| Crystal | Space group | Functional | Remark | Calculated E_onset − E_g [eV] | Energy at which direct absorption first reaches 10 per micrometre [eV] | α_dir(589 nm) [per μm] | Limiting efficiency of a 0.5-micrometre-thick solar cell based on the direct absorption spectrum [%] |
|---|---|---|---|---|---|---|---|
| DyHo2YN4 | P2/m | r2SCAN shifted to the HSE06 gap | 4f levels left out | 0.34 | 1.43 | 20 | 22.0 |